1. gas-phase dissociative electron attachment e⁻ + TeH(NMe2) → Te(NMe2) + H⁻: ωB97M-V//ωB97X-D3(BJ) (remark: not checked against measurements) 0 K thermochemical limit for the reaction 1.76 eV
2. CaIn (space group Pm-3m, no. 221), r²SCAN geometry: LAK (remark: the lattice has imaginary phonons at 295 K in one or more functionals) G/A (ballistic) across (001) 0.490 ×10¹⁵ S/m², G/A (ballistic) across (110) 0.599 ×10¹⁵ S/m², G/A (ballistic) across (111) 0.658 ×10¹⁵ S/m²
3. pyrrole adsorbed on β-Si3N4(0001) with 6.0 NH2 and 6.0 NH per nm², coverage 0.67 per nm², intact: r²SCAN+rVV10 E_def,surf 0.05 eV, E_def(adsorbate) 0.01 eV, interaction energy (E_int) of the distorted fragments, adsorbate and surface -0.62 eV, E_c^nl contribution to E_ads -0.24 eV
4. gas-phase reaction La(tBu)3 → La(tBu)2 + tBu: a collision-limit estimate on ωB97M-V//PBE0-D3(BJ) (remark: not checked against measurements) log₁₀ of the upper-bound high-pressure-limit rate coefficient in s⁻¹ at 200 °C -6.6, log₁₀ of the upper-bound high-pressure-limit rate coefficient in s⁻¹ at 300 °C -1.9, log₁₀ of the upper-bound high-pressure-limit rate coefficient in s⁻¹ at 400 °C 1.3
5. amorphous mixed oxide of indium, gallium and zinc in the atomic proportions 1:1:4, H atom (of a hydroxyl; nearest O at 0.991 and 1.81 Å; its O has Zn at 2.04 Å (which has 5 O), Zn at 2.05 Å (4 O), In at 2.14 Å (5 O)) at interstitial H (charge +1; as a hydroxyl; nearest metals In at 2.5 Å, Zn at 2.5 Å, Zn at 2.5 Å, Zn at 2.7 Å and In at 2.8 Å): r2SCAN (remark: such values missed their lab check, which had only other elements; a learned potential made the glass; includes a lasting rearrangement of the glass) C_Q(²H) 0.216 MHz, quadrupole asymmetry parameter η 0.08
6. p(2×2) asymmetric-dimer reconstruction of clean Si(100), C atom (bonded to 2 H, C and Ga; C-C 1.52 Å, C-Ga 2.04 Å) of intact adsorbed GaEt3, surface coverage 0.85 nm⁻²: HSE06 ΔSCF on r²SCAN+rVV10 geometries (remark: not checked against measurements; at best metastable, as a reacted form is lower) core-level C 1s binding-energy shift (relative to C bonded to 2 H, C and Ga in gaseous GaEt3) -1.40 eV
7. HNEt2 adsorbed on hydroxylated monoclinic HfO2(-111), with 2.3 terminal OH and 2.3 bridging OH per nm², coverage 0.76 per nm², intact: r²SCAN+rVV10 net Bader charge of the adsorbate 0.07 e, adsorption-induced change in vacuum level, ΔE_vac -0.54 eV
8. non-crystalline Ga2O3, Ga atom (bonded to 4 O; 3.59 Å from the defect) at an O vacancy (charge 0; the missing O was bonded to 3 Ga; nearest metals Ga at 1.4 Å, Ga at 1.5 Å, Ga at 2.3 Å, Ga at 3.2 Å and Ga at 3.6 Å): HSE06 on r²SCAN geometries (remark: such values missed their lab check; a learned potential made the glass) gallium-71 quadrupolar coupling C_Q -14.0 MHz
9. low-density non-crystalline InGaZnO4 (mass density 5.53 g/cm³), O atom (of a hydroxyl; neighbours Zn at 2.02 Å (which has 4 O), Zn at 2.06 Å (4 O), Zn at 2.10 Å (4 O); H at 0.972 Å; 0.97 Å from the defect) at interstitial H (charge -1; as a hydroxyl; nearest metals Zn at 2.4 Å, Zn at 2.5 Å, Zn at 2.6 Å, In at 3.3 Å and Ga at 3.4 Å): HSE06 on r²SCAN geometries (remark: such values missed their lab check; a learned potential made the glass; it may ionize in a larger cell; metals trap two of the electrons, and in HSE06 such forms are almost never as stable as charge +1; includes a lasting rearrangement of the glass) ¹⁷O quadrupole coupling constant (C_Q) -6.22 MHz, quadrupole asymmetry parameter η 0.41
10. NbSi2 (space group P6222), Co on Nb's site: PBEsol + defect scattering theory (remark: not checked against measurements; it's magnetic in only some functionals) Tr(Δρ_0)/(3c) (c → 0) 84.1 μΩ cm per at.%
11. BHBr2 on Mo(321): RPBE//rev-vdW-DF2 (remark: the same calculation in rev-vdW-DF2 missed its lab check on binding energies) adsorption free energy in the harmonic approximation at 200 °C and 10 Pa -0.57 eV, adsorption free energy in the harmonic approximation at 300 °C and 10 Pa -0.31 eV, adsorption free energy in the harmonic approximation at 400 °C and 10 Pa -0.06 eV
12. hydroxylated alpha-Al2O3 (0001) carrying 15.3 × 10¹⁴ bridging OH/cm², band of the O-H stretch of OH bonded to two Al (the lower in wavenumber of 2 such; 4 modes per cell) at the reacting site before the step O-H* + MoOCl4 → O-MoOCl3* + HCl, computational cell 1.4 nm² in area: rev-vdW-DF2 (remark: not checked against measurements) out-of-plane IR intensity per cell 27 km/mol
13. amorphous mixed oxide of indium, gallium and zinc in the atomic proportions 1:1:2, O atom (bonded to 1 In, 1 Ga and 2 Zn; 3.56 Å from the defect) at an O vacancy holding two H (charge +2; as one H on metal and a hydroxyl; the missing O was bonded to 2 In and 2 Zn; nearest metals In at 2.0 Å, Zn at 2.5 Å, In at 2.8 Å, Zn at 3.1 Å and Zn at 3.5 Å): HSE06 on r²SCAN geometries (remark: such values missed their lab check; a learned potential made the glass) ¹⁷O quadrupole coupling constant (C_Q) -2.18 MHz
14. a-SiO2 with a surface OH coverage of 4.1 per nm², (cyclopentadienyl)tris(dimethylamido)hafnium adsorbed on a full inhibitor layer of (dimethylamino)trimethylsilane (bound by SiMe3(NMe2) + H* → SiC3H9* + C2H7N; 2.8 per nm²), less one molecule per cell,, 1.45 nm² of surface per supercell: r²SCAN+rVV10 (remark: one patch of a glass that a learned potential made; the slab has a lower form) shortest adsorbate–surface H–O distance (H of the adsorbate, O of the surface) 2.47 Å, height of the precursor's Hf relative to the undisturbed layer's topmost non-H atom 2.2 Å, Bader charge of the adsorbate 0.02 e
15. aqueous [Si(OH)3(H2O)2]⁺, trigonal bipyramidal, singlet: B3LYP-D4/C-PCM with 12 explicit outer waters average Si–OH bond length 1.654 Å, average Si–O distance to the coordinated water molecules 1.867 Å, avg. no. of H-bonds donated to outer H₂O 6.7, average number of HBs accepted from the outer solvating waters 3.3
16. CoSi (space group P213, no. 198), (3 1 0) face, outer planes as cut: Co/Si/Si/Co at depths of 0.0/0.1/0.3/0.5 Å: RPBE//rev-vdW-DF2 (remark: not checked against measurements) WF 4.63 eV [measured: CoSi (P213): work function = 4.87 eV (polycrystal)]
17. the reaction Al(CH3CH(CH3)O)(N(CH3)2)* → Al(CH3CH(CH3)O)* + N(CH3)2* on Al-terminated Al3Ti(110): rev-vdW-DF2 breaking Al-N bond distance at the TS 3.05 Å, imaginary frequency of the transition state (magnitude, rigid slab) 125 cm^-1, q_Bader(ads) at the TS -0.89 e, zero-point vibrational energy correction to the forward reaction barrier -0.05 eV
18. the reaction Hf(NH)I3* → Hf(HI)NI2* on Hf/N-terminated HfN(100): r²SCAN+rVV10//rev-vdW-DF2 (remark: this method puts whole depositions too far uphill; the program warned about an electronic state) energy change of the surface reaction, each species adsorbed on its own 3.26 eV
19. the aqueous oxidation of the Ge-H bond of GeH(GeH3)2-H (a cluster model of germanium) by H2O2, 3 further explicit waters, etchant at 1 mol/L, one-step oxidation: ωB97M-V/C-PCM//B3LYP-D4 (remark: this method missed its lab check; probably too high, as this functional overestimates saddles with a long O-O bond) free energy of activation relative to isolated reactants at 25 °C for germanium–oxygen and hydrogen–oxygen bond formation with germanium–hydrogen and oxygen–oxygen bond cleavage and transfer of 4 H 172.5 kJ/mol
20. gaseous Ga(NCO)2, name: bis(isocyanato)gallium: binary-encounter-Bethe (BEB) theory on Hartree-Fock orbitals with an ωB97M-V threshold (remark: not checked against measurements) maximum total electron-impact ionization cross section 10.4 Å², electron kinetic energy at the ionisation cross-section peak (E_peak) 94 eV
21. InAs:Be (F-43m, N_Be = 5.6×10²⁰ cm⁻³, 3.12% of In sites), periodic doping, neutral charge state, lattice vectors held at pristine r2SCAN+rVV10 values, SOC off: r2SCAN (remark: not checked against measurements) dopant-induced VB edge shift (host-core reference) 0.028 eV, VBM spectral weight 98 %, percentage contribution of beryllium to the valence band maximum (VBM) 0.3 %, CBM shift upon doping, with host-core alignment 0.067 eV, remaining spectral weight at the bottom of the conduction band 100 %, Be character of the CBM 1.1 %
22. amorphous mixed oxide of indium, gallium and zinc in the atomic proportions 2:1:3, In atom (bonded to 5 O; 3.78 Å from the defect) at an O vacancy (charge 0; the missing O was bonded to 2 In and 2 Zn; nearest metals Zn at 1.6 Å, In at 1.7 Å, In at 2.4 Å, Zn at 2.4 Å and Zn at 3.7 Å): r2SCAN (remark: such values missed their lab check, which had only other elements; a learned potential made the glass) ¹¹⁵In quadrupole coupling C_Q (eQV_zz/h) -267 MHz, quadrupole asymmetry parameter η 0.41
23. Ge(111)-H surface, reaction Si3H8(g) + H* → Si2H5* + SiH4(g) (exchange with a surface group; the molecule's Si atom gives one of its own H atoms to the leaving group, and takes the surface's) at a surface Ge atom, slab model with a 1.25 nm² lateral cell: RPBE//r²SCAN+rVV10 (remark: not checked against measurements) activation energy from the adsorbed state 1.74 eV, apparent activation energy (TS relative to the separated reactants) 2.03 eV, activation energy of the reverse reaction starting from the adsorbed products 2.01 eV, maximum uphill energy along the full pathway through desorption, from any state to any later one 2.03 eV
24. OH-terminated a-MoO3 (4.1 OH/nm²) as a model for molybdenum native oxide, reaction O-H* + MoOF4 → O-MoF4(OH)*, 1.46 nm² supercell, gas pressure 10 Pa: transition-state theory on rev-vdW-DF2//r²SCAN+rVV10 (remark: this method missed its lab check on sticking probabilities; an upper limit; from a constrained structure, not a true saddle; one patch of a glass that a learned potential made; with estimated vibrations) log10 of the rate constant from the adsorbed state in s⁻¹ at 250 °C 4.0
25. ferroelectric LiTaO3 (space group R3c), interstitial Si, in the growth that favours it most, with chemical potentials relative to the elements of -0.76 eV for Si: r²SCAN with HSE06 band edges (remark: a lower state may be missing; not checked against measurements) energy of formation for net charge +2 with the electron chemical potential at the VBM -5.38 eV
26. clean Ru(0001) surface, dichlorobis(cyclopentadienyl)hafnium adsorbed on a full inhibitor layer of (dimethylamino)trimethylsilane (bound by SiMe3(NMe2) → SiC5H14N* + ½ H2; 1.9 per nm²), less one molecule per cell,, 1.57 nm² of surface per supercell: r²SCAN+rVV10 (remark: not checked against measurements) molecular E_ads, negative for exothermic adsorption -1.86 eV
27. antipolar orthorhombic (Pbca) HfO2 with Ce on 6.25% of the cation sites, clamped to the polar phase's (111) plane at 0% biaxial strain, in its own lowest orientation, one quasi-random Hf30Ce2O64 cell: HSE06 on r²SCAN+rVV10 geometries (remark: not checked against measurements) highest occupied state relative to that of the polar Pca2_1 film (anion alignment) -0.11 eV, conduction band minimum relative to that of the polar Pca21 film (aligned at the anions) 0.02 eV
28. single NbOBr2 sheet adopting the NbOI2 crystal structure, at +4% strain along the metal-oxygen chain axis with the other axis held, uniform polarization reversal at fixed lattice, s is the path length over all atoms: r²SCAN+rVV10 (remark: not checked against measurements) energy relative to the start at s = 0.11 Å 18.4 meV per 8-atom cell, energy relative to the start at s = 0.18 Å 95.5 meV per 8-atom cell, energy relative to the start at s = 0.27 Å 178.30 meV per 8-atom cell, energy relative to the start at s = 0.41 Å 52.7 meV per 8-atom cell, energy relative to the start at s = 0.51 Å 25.5 meV per 8-atom cell
29. H on O's site in a stack of monoclinic HfO2(010) between W(110) electrodes with 5.6 more O per nm², 1.8 Å from the electrode's outer plane at interface 1, at a site bonded to 2 Hf + 2 W, 9.4×10¹³ per cm²: LAK (remark: one site in one model; includes a wider rearrangement of the stack; another form of the defect shifts it differently; only its sign was checked against measurements) shift in electron barrier height (positive if the EWF increases) 0.30 eV
30. wurtzite GaN (space group P63mc), Fe on Ga's site next to a vacancy of N, charge +3, spin 5/2, about C3v symmetry: PBEsol on HSE06 geometries total spin-up minus spin-down population of the Fe atoms 3.74 electrons, total spin-up minus spin-down population of the Ga atoms 0.18 electrons, total spin-up minus spin-down population of the N atoms 1.07 electrons
31. an extra Li atom in amorphous TiO2, charge +1, mean over cells: r²SCAN+rVV10 on r²SCAN geometries (remark: not checked against measurements; a learned potential made the glass) diffusion barrier for 10 Å of travel starting at the global-minimum site 1.39 eV
32. clean Co(0001) surface, C atom (in C6H6N; bonded to N and 2 C, and to Co of the surface) of the adsorbed product of the step aniline → NHPh* + H* (aniline dissociates at a bond to H), surface coverage 1.19 nm⁻²: PBEsol ΔSCF on r²SCAN+rVV10 geometries (remark: not checked against measurements; the product may have lower forms) core-level C 1s binding-energy shift (relative to C bonded to N and 2 C in gaseous aniline, after adding the adsorbate-free surface's work function) -0.91 eV